{"formula": "antimony(III) selenide", "sg": "#11", "case": "temperature: 600, bands: hse06, carriers: electrons, doping: 19", "xc": "phonons at Γ and the response to a field (r2SCAN+rVV10)", "static permittivity, as AMSET was given it": 96.3, "polar phonon's effective energy [meV]": 19}
{"formula": "Ag2MgSiTe4", "sg": "I-42m", "case": "temperature: 600, bands: hse06, carriers: electrons, doping: 19", "xc": "phonons at Γ and the response to a field (r2SCAN+rVV10)", "static permittivity, as AMSET was given it": 9.8, "polar phonon's effective energy [meV]": 28}
{"formula": "CuScTe2", "sg": "P3m1", "case": "temperature: 900, bands: hse06, carriers: electrons, doping: 19", "xc": "phonons at Γ and the response to a field (r2SCAN)", "static permittivity, as AMSET was given it": 22.8, "polar phonon's effective energy [meV]": 25}
{"formula": "Se5S", "sg": "C2", "case": "temperature: 600, bands: hse06, carriers: holes, doping: 19", "xc": "phonons at Γ and the response to a field (r2SCAN+rVV10)", "static permittivity, as AMSET was given it": 10.2, "polar phonon's effective energy [meV]": 18}
{"formula": "BaCu2O4", "sg": "#65", "case": "temperature: 900, bands: hse06, carriers: electrons, doping: 19", "xc": "phonons at Γ and the response to a field (r2SCAN)", "static permittivity, as AMSET was given it": 8.9, "polar phonon's effective energy [meV]": 30}
{"formula": "Tl2CuCdScTe4", "sg": "#156", "case": "temperature: 600, bands: hse06, carriers: holes, doping: 19", "xc": "phonons at Γ and the response to a field (r2SCAN)", "static permittivity, as AMSET was given it": 22.5, "polar phonon's effective energy [meV]": 14}
{"formula": "In4S3", "sg": "C2/m", "case": "temperature: 900, bands: hse06, carriers: holes, doping: 19", "xc": "phonons at Γ and the response to a field (r2SCAN)", "static permittivity, as AMSET was given it": 15.6, "polar phonon's effective energy [meV]": 15}
{"formula": "ZnPdO2", "sg": "#131", "case": "temperature: 900, bands: hse06, carriers: electrons, doping: 19", "xc": "phonons at Γ and the response to a field (r2SCAN)", "static permittivity, as AMSET was given it": 10.5, "polar phonon's effective energy [meV]": 49}
{"formula": "ScGeSbTe4", "sg": "Pnma", "case": "temperature: 900, bands: hse06, carriers: holes, doping: 19", "xc": "phonons at Γ and the response to a field (r2SCAN)", "static permittivity, as AMSET was given it": 61.8, "polar phonon's effective energy [meV]": 15}
{"formula": "PdGeS", "sg": "#198", "case": "temperature: 600, bands: hse06, carriers: holes, doping: 19", "xc": "phonons at Γ and the response to a field (r2SCAN+rVV10)", "static permittivity, as AMSET was given it": 33.1, "polar phonon's effective energy [meV]": 31}
{"formula": "HgTe6", "sg": "#5", "xc": "phonons at Γ and the response to a field (r2SCAN+rVV10)", "static permittivity, as AMSET was given it": 37.9, "polar phonon's effective energy [meV]": 11}
{"formula": "CuTeCl5", "sg": "#85", "xc": "phonons at Γ and the response to a field (r2SCAN+U+rVV10)", "static permittivity, as AMSET was given it": 9.8, "polar phonon's effective energy [meV]": 25}
{"formula": "CdSb2", "sg": "#98", "case": "temperature: 600, bands: hse06, carriers: holes, doping: 19", "xc": "phonons at Γ and the response to a field (r2SCAN+rVV10)", "static permittivity, as AMSET was given it": 26.7, "polar phonon's effective energy [meV]": 9}
{"formula": "MgCdSb4", "sg": "#5", "xc": "phonons at Γ and the response to a field (r2SCAN+rVV10)", "static permittivity, as AMSET was given it": 21.1, "polar phonon's effective energy [meV]": 12}
{"formula": "Ag2MgGeTe4", "sg": "#121", "case": "temperature: 300, bands: hse06, carriers: holes, doping: 19", "xc": "phonons at Γ and the response to a field (r2SCAN+rVV10)", "static permittivity, as AMSET was given it": 12.2, "polar phonon's effective energy [meV]": 22}
{"formula": "Sr2MgBi2", "sg": "#36", "case": "temperature: 600, bands: hse06, carriers: holes, doping: 19", "xc": "phonons at Γ and the response to a field (r2SCAN+rVV10)", "static permittivity, as AMSET was given it": 15.9, "polar phonon's effective energy [meV]": 17}